1. ordered Rb0.5K3.5HClBr2 in No. 8: GGA-PBEsol energy of mixing from K4HClBr2 and Rb4HClBr2 in the P2/m structure 2.971 meV/atom
2. Rb2K2HClBr2 in No. 10: GGA-PBEsol energy of mixing from K4HClBr2 and Rb4HClBr2 in the P2/m structure 9.360 meV/atom